Computed values

bond-breaking step that turns adsorbed SiCl3I into adsorbed SiCl3 plus iodine adatom on Si/Ti-terminated Ti5Si3(0001) by RPBE//rev-vdW-DF2 (remark: not checked against measurements; the program warned about an electronic state) → reaction energy for separately adsorbed reactants and products -2.28 eV
HfSiO4 (I4_1/amd, No. 141), gadolinium atom occupying a silicon lattice site (Gd_{Si}) by HSE (remark: the carriers may be the host's own; a charge may not be stable; not checked against measurements) → highest stable charge q 3 e
bare cubic TaN(100), distorted, C atom (bonded to 2 C and 2 Co) of intact adsorbed dicobalt hexacarbonyl tert-butylacetylene, coverage 0.65 per nm² by r2SCAN+rVV10 (remark: the thin slab distorts; the surface is metastable, as it has a lower form; a lower magnetic state wasn't used; partly dissociated, with a bond stretched by over 18%) → shortest C–C bond 1.32 angstrom, maximum bond distance r_max(C–C) 1.51 angstrom, C-Co bond distance 2.06 angstrom, perpendicular height above the outermost heavy atom of the adsorbate-free substrate 3.8 angstrom
amorphous HfOF2, reaction Hf* + 4 F* + 4 Zn(C2H5)2(g) → Hf vacancy + Hf(C2H5)4(g) + 4 ZnF(C2H5)(g) at a top Hf atom (originally bonded to 6 F), surface unit cell of 1.39 nm² by HSE06-D3(BJ)//r2SCAN+rVV10 (remark: r2SCAN+rVV10 missed its lab check on which materials etch; one site of one small amorphous model) → overall ΔE per removed atom 7.36 eV
gas-phase dissociation Cu(dmap)2⁺ → Cu(dmap) + dmap⁺ (rearranged), dmap: 1-dimethylamino-2-propoxo by ωB97M-V//ωB97X-D3(BJ) (remark: not checked against measurements) → D(0 K) 1.27 eV
amorphous mixed oxide of indium, gallium and zinc in the atomic proportions 3:1:2, O atom (neighbours Ga at 1.89 Å (which has 5 O), In at 2.14 Å (6 O), In at 2.21 Å (6 O), In at 2.37 Å (5 O)), pristine, quenched model 7, 1 eV broadening, energies calibrated against the measured ZnO peak by r2SCAN with a full core hole (remark: not checked against measurements; a learned potential made the glass) → O K-edge XANES peak height (absolute cross section, peak 1 of 3) 1.02 Mb, oxygen K-edge photoabsorption cross section at peak 2 of 3 0.60 Mb, O K-edge XANES peak cross-section (peak 3 of 3) 0.85 Mb
Al(111) (clean surface), F atom (bonded to Al of the surface; one of 3 alike) of reacted SF6 (split into F3S (with no bond to the surface) and 3 × F (on Al)), coverage = 0.91/nm2 by RPBE ΔSCF on r2SCAN+rVV10 geometries (remark: its lab check passed, but had no case like this; other products may be lower) → BE(F 1s) relative to the Fermi edge with single-line experimental calibration 683.84 eV
a-InGaO (In:Ga = 1:5), Ga atom (bonded to 5 O; to 6 O without the defect; 2.85 Å from the defect) at an O vacancy holding two H (charge +2; as one H on metal and a hydroxyl; the missing O was bonded to 1 In and 2 Ga; nearest metals Ga at 1.8 Å, Ga at 1.9 Å, In at 2.3 Å, Ga at 3.1 Å and Ga at 3.3 Å) by r²SCAN (remark: not checked against measurements; a learned potential made the glass; without the cell's charged background, about 0.2 eV higher per unit of positive charge; with the core hole its sign may differ) → initial-state Ga 1s binding energy relative to the average for gallium in the defect-free film 0.05 eV, defect-induced initial-state shift in the Ga 1s binding energy of the same atom 0.32 eV
formation of Ru(SiCl3)Cl(CO)3 from RuCl2(CO)3 and SiCl2 via gas-phase insertion by r2SCAN-D4//ωB97X-D3(BJ) (ωB97X-V for some structures) (remark: the same calculation in ωB97M-V missed its lab check on activation energies) → enthalpy change at 298 K from the separated reactants to the singlet activated complex of step 2 of 2 -219.9 kJ/mol
gaseous Si(NEt2), name: (diethylamido)silicon by G0W0@ωB97X-D3(BJ)//ωB97X-D3(BJ) (remark: not checked against measurements) → EB of occupied level 1 (numbered from the HOMO, degenerate levels grouped) 6.6 eV, EB of occupied level 2 (numbered from the HOMO, degenerate levels grouped) 9.4 eV, EB of occupied level 3 (numbered from the HOMO, degenerate levels grouped) 9.9 eV, EB of occupied level 4 (numbered from the HOMO, degenerate levels grouped) 10.6 eV, EB of occupied level 5 (numbered from the HOMO, degenerate levels grouped) 12.6 eV, EB of occupied level 6 (numbered from the HOMO, degenerate levels grouped) 12.6 eV
pristine (-111) facet of m-ZrO2, C atom (bonded to 3 H and C) of intact adsorbed EtCOOH, coverage = 0.75/nm2 by r2SCAN ΔSCF on r2SCAN+rVV10 geometries (remark: its lab check passed, but had no case like this; at best metastable, as a reacted form is lower; a bond of the surface opens) → C 1s BE (vs. E_vac of the adsorbate-free surface, one-point calibration to experiment) 289.75 eV
W(110) with one W atom 2.2 Å below the surface replaced by Pd by rev-vdW-DF2 → h_Pd above the clean-surface top atomic plane -2.24 angstrom, displacement Δr of Pd from its nominal lattice site 0.08 angstrom, shortest Pd–W distance 2.73 angstrom, partial charge on Pd from Bader analysis -0.69 e, maximum atomic displacement d_max in the host 0.09 angstrom
CoAl (Pm-3m, No. 221), interstitial helium (He_{i}), in equilibrium with helium at 1 bar, assuming no compound precipitates by r2SCAN+rVV10 on rescaled r2SCAN geometries (remark: not checked against measurements; run without spin, though r2SCAN would give the crystal moments) → log₁₀ ceq (dissolved He atoms per host atom, T = 100 °C) -86.2, log₁₀ ceq (dissolved He atoms per host atom, T = 400 °C) -50.5, log₁₀ ceq (dissolved He atoms per host atom, T = 800 °C) -33.9
gaseous Al(AsH3), name: (arsine)aluminium by binary-encounter-Bethe (BEB) theory on G0W0 levels//ωB97X-D3(BJ) (remark: not checked against measurements) → total ionisation cross section σ_ion for 8 eV electrons 1.29 Å², total ionisation cross section σ_ion for 10 eV electrons 2.52 Å², total ionisation cross section σ_ion for 12 eV electrons 3.70 Å², total ionisation cross section σ_ion for 15 eV electrons 5.51 Å², total ionisation cross section σ_ion for 20 eV electrons 7.96 Å², total ionisation cross section σ_ion for 30 eV electrons 10.3 Å²
gas-phase dissociative electron attachment e⁻ + Hf(allyl)(NMe2)3 → Hf(allyl)(NMe2)2 + NMe2⁻ by ωB97M-V//ωB97X-D3(BJ) (remark: not checked against measurements) → reaction threshold energy from thermochemistry at 0 K 3.12 eV
H3PO4-assisted hydrolysis of the Si–O bond in the SiO2 cluster model Si(OSiH3)2(OH)-OH in aqueous solution, 3 added explicit waters, c(etchant) = 1 mol/L, along the associative path by ωB97M-V/C-PCM//B3LYP-D4 (remark: this method missed its lab check) → G(reactant complex) − G(separated reactants) at 25 °C 10.9 kJ/mol, free energy of the Si–O bond-forming transition state TS1 relative to the isolated reactants at 25 °C 75.9 kJ/mol, Gibbs energy of the addition intermediate at 25 °C measured from the isolated reactants 75.3 kJ/mol, G(TS2) − ΣG(isolated reactants) for Si–O bond breaking with 2 H transfers at 25 °C 81.3 kJ/mol, relative free energy of the product complex (PC) at 25 °C, with the sum of the isolated reactants set to zero 34.0 kJ/mol